First-principles data

With rev-vdW-DF2, we obtain for an ordered monolayer of the silanetriol C18H40O3Si (O-H* + R-Si(OH)3 → O-Si(OH)2R* + H2O, R = octadecyl) on 4H-SiC(0001), with one OH on each top Si atom (areal density 4.07 nm⁻², 1-molecule supercell) (remark: this kind of calculation missed its lab check; on the hexagonally stacked one of this polytype's two terraces; such tilts were far too large; the silanes aren't cross-linked) a tilt of the tails from the surface normal of 45 degrees. Calculations on dissociative ionization of gaseous InH(NH2) into In(NH2) + H⁺ + 2 e⁻ by electron impact with CCSD(T)//ωB97X-D3(BJ) (remark: not checked against measurements) yield a thermochemical threshold energy at 0 K of 14.61 eV. Calculations on a free-standing (0001) film of 6 cation layers cut from wurtzite (P63mc) GaN (2×2 cell, with 3 × (Cl⁻ added on the positive face and H⁺ added on the negative face) per 35 Å² cell) with one-shot HSE06 on r²SCAN+rVV10 orbitals and geometries (remark: this method missed its lab check; sensitive to the arrangement of H; the k-mesh can miss a band edge) yield an ionisation energy (from the bulk band edge, polarization's positive face) of 8.52 eV and an ionisation energy (from the bulk band edge, polarization's negative face) of 4.82 eV. Calculations on the reaction NiCp(NO)* → Ni(Cp)* + NO* on Ni-terminated δ-Ni2Si(100) (axes b < a < c) with RPBE//rev-vdW-DF2 (remark: this method puts whole depositions too far uphill) yield a reaction energy (each species adsorbed separately) of -0.16 eV. Calculations on Gd on Mo's site in 2H-MoS2 [P63/mmc] (with the pure elements as reservoirs) with rev-vdW-DF2 with HSE06 band edges (remark: not converged with the cell's size; the guest's 4f shell is frozen; not checked against measurements) yield a formation energy with Fermi level in mid gap of 0.58 eV and a most stable charge with Fermi level in mid gap of -1 e. Calculations on the gas-phase dissociative electron attachment e⁻ + InCl2(dmae) → InCl2 + dmae⁻ (dmae: 2-dimethylaminoethoxo) with PBE0-D3(BJ)//ωB97X-D3(BJ) (remark: not checked against measurements) yield a thermochemical threshold energy at 0 K of 2.13 eV. With r²SCAN+rVV10, we obtain for the reaction HF(g) → HF(surface, split or whole) on restructured amorphous SiO2 surface bearing free OH groups following uptake of 5.5 HF per nm² (in-plane supercell area: 1.45 nm2) (remark: not checked against measurements; a rebuilt layer, which a real surface needn't reach; its edge-sharing tetrahedra may be unusually reactive; one patch of a glass that a learned potential made) a mean reaction energy (from zero up to this coverage) of -1.25 eV and a mean reaction energy (from 4.1 per nm² up to this coverage) of -0.71 eV. With ωB97X-D3(BJ), we obtain for the gas-phase reaction RuCp2 + Si(NH2)4 → Ru(NHSi(NH2)3)Cp + CpH (second reactant: a molecular model of an amino group; surface modeled: silicon nitride) a Ru-C distance (reacting bond in the first reactant) of 2.17 Å, a Ru-C Mayer bond order (reacting bond in the first reactant) of 2.44, a Hirshfeld charge on the Ru in the first reactant of 0.30 e, a H-N distance (reacting bond in the second reactant) of 1.01 Å and a H-N Mayer bond order (reacting bond in the second reactant) of 0.95. Calculations on the reaction N(g) → N(surface) on initially bare Mo(100), after adsorbing 5.1 N per nm² (0.79 nm² cell) with RPBE//r²SCAN+rVV10 (remark: r2SCAN+rVV10 missed its lab check; r2SCAN+rVV10's magnetism here may be an artefact) yield a mean reaction energy (from zero up to this coverage) of -7.19 eV. Calculations on the NH3-aided reaction of Si(NHSiH3)2(OH)-NHSiH3 (SiN cluster model) with liquid water to break the Si-N bond (3 additional explicit water molecules, 1 M etchant, associative mechanism) with ωB97M-V/SMD//B3LYP-D4 (remark: this method missed its lab check) yield an electronic energy of the third intermediate relative to the separated reactants (adduct) of -41.9 kJ/mol, an electronic energy of the fourth transition state relative to the separated reactants (Si-N breaks) of -37.1 kJ/mol and an electronic energy of the product complex relative to the separated reactants of -74.2 kJ/mol. With r²SCAN+SOC + Boltzmann transport with a constant relaxation time, we obtain for AuCu3-type YTl3 (after r2SCAN structural relaxation) (remark: the same calculation in r2SCAN missed its lab check on Hall coefficients for a constant mean free path; the mean Hall coefficient's sign depends on the scattering that is assumed) an ordinary weak-field Hall coefficient at 295 K (negative if electron-like) of -3.77 ×10⁻¹⁰ m³/C. Calculations on the elementary step CHCHC(O)CHC* + * → CCHC(O)CHC* + H* on Ru(0001) with harmonic transition-state theory on optB88-vdW//rev-vdW-DF2 (remark: the same calculation in rev-vdW-DF2 missed its lab check on barriers) yield a log10 of the forward rate constant in s⁻¹ (200 °C) of 10.9, a log10 of the forward rate constant in s⁻¹ (300 °C) of 11.3, a log10 of the forward rate constant in s⁻¹ (400 °C) of 11.6 and a log10 of the backward rate constant in s⁻¹ (300 °C, per site at unit coverages) of 8.4. With DD-PBE0, we obtain for interstitial H in amorphous Ga-Zn oxide (Ga:Zn = 1:2) (156-atom sample no. 3, Fermi level at the conduction band minimum, against ½H2) (remark: a learned potential made the glass; not checked against measurements) a formation energy at the most stable site (charge +1) of -0.43 eV and a formation energy at the most stable site (charge -1, counting only the hydride at -1) of -0.33 eV. Calculations on the reaction N-H* + MoO2Br2 → N-MoO2Br* + HBr at a full inhibitor layer of acetic acid (bound by AcOH + NH2* → C2H3O2* + NH3; 4.3 per nm²), less one molecule per cell, on a-Si3N4 with 4.3 NH2/nm² and 4.3 NH/nm² (1.16 nm² periodic slab model) with optB88-vdW//r²SCAN+rVV10 (remark: not checked against measurements; its edge-sharing tetrahedra may be unusually reactive; one patch of a glass that a learned potential made; the slab has a lower form) yield a transition-state energy (relative to the separated reactants) of -0.03 eV, an activation barrier (from the adsorbed state) of 1.27 eV, a shift of the transition-state energy by the inhibitor (inhibited less uninhibited surface, each at its best site) of 0.87 eV, a reaction energy (from the separated reactants to the adsorbed products) of -0.35 eV and a reaction energy (from the separated reactants to the separated products) of -0.01 eV. Calculations on one H sitting in an O vacancy of amorphous Ga-Zn oxide having Ga:Zn = 5:1 (q = 0, H–Ga = 1.74 Å, H–Zn = 1.74 Å, nearest O at 2.52 Å from H) with DFT (r2SCAN) (remark: a learned potential made the glass) yield a Bader charge of H of -0.49 e. With r²SCAN with semicore states, we obtain for an O atom (bonded to 1 In, 1 Ga and 1 Zn at 1.81 to 2.08 Å) in low-density a-InGaZnO4 (ρ = 5.24 g/cm³) (melt-quench model no. 8, without defects) (remark: such values missed their lab check; a learned potential made the glass) a quadrupole coupling C_Q of ¹⁷O of 5.21 MHz. With LAK + defect scattering theory, we obtain for the point defect V_Au in gold (Au) [Fm-3m] a residual resistivity in the dilute limit of 1.93 μΩ cm per at.%. Calculations on the stacking fault on (0 0 1) with displacement vector 1/4[1 1 0] in C54 TiSi2 (in the a<b<c setting) with LAK + Landauer transport (remark: the same calculation in r2SCAN missed its lab check on pure metals' clean boundaries) yield a specific resistance of 0.908 fΩ m², a mean electron reflection probability of 32.8 % and a Landauer conductance per area of 0.3617 ×10¹⁵ S/m². With transition-state theory on rev-vdW-DF2//r²SCAN+rVV10, we obtain for the reaction SiMe3(OMe) → SiMe3* + OMe* (SiMe3(OMe) = methoxytrimethylsilane) on amorphous Al2O3 with 7.2 OH/nm² (10 Pa gas pressure, 1.11 nm² cell) (remark: this method missed its lab check on sticking probabilities; one patch of a glass that a learned potential made; the slab has a lower form; with estimated vibrations) a log10 of the rate constant of the reaction from the adsorbed state in s⁻¹ (250 °C) of 2.0. With DFT (r2SCAN), we obtain for H_i near the a-HfO2/a-SiO2 interface (site in a-SiO2 at 2.3 Å from interface no. 2, bound to 1 O in the +1 state and to 1 Si in the -1 state) (remark: one site in one model; a metastable level in HSE06; includes a wider rearrangement of the stack; the H stays a proton, with its electrons on the stack's own atoms; not converged with the cell's size; the same calculation in HSE06 missed its lab check) a transition level above valence band of amorphous HfO2 (0/-1) of 1.41 eV. With r²SCAN-D4//ωB97X-D3(BJ), we obtain for the H⁻ + AlH2(AsH3)⁺ ion-pair channel of gas-phase AlH3(AsH3) under electron impact (remark: not checked against measurements) a thermochemical threshold energy at 0 K of 8.85 eV. With one-shot HSE06 on r²SCAN+rVV10 orbitals and geometries, we obtain for a polar o-phase (Pca21) HfO2 (111) film with 8 layers of metal ions and vacuum on both sides (polar axis [001], F-substituted surfaces, 4 O per 45 Å² on each face exchanged for 2 F apiece) (remark: not checked against measurements; the k-mesh can miss a band edge) an electron affinity (from the bulk band edge, polarization's positive face) of 2.33 eV and an electron affinity (from the bulk band edge, polarization's negative face) of 4.69 eV. With rev-vdW-DF2, we obtain for one Hf atom filling a single Ir vacancy 2.3 Å beneath the Al/Ir-terminated (110) facet of IrAl a height of Hf above the clean surface's top atoms of -1.90 Å, a displacement of Hf from the lattice site of 0.44 Å, a distance from Hf to the nearest Ir of 2.60 Å, a distance from Hf to the nearest Al of 2.79 Å, a Bader charge of Hf of 1.34 e and a largest displacement of a host atom of 0.49 Å. With r²SCAN with semicore states, we obtain for an O atom (bonded to 1 In and 3 Zn at 1.94 to 2.14 Å) (the higher in coupling of 2 such) in a-InZnO (In:Zn = 1:2) (melt-quench model no. 2, without defects) (remark: such values missed their lab check; a learned potential made the glass) a quadrupole coupling C_Q of ¹⁷O of 3.14 MHz.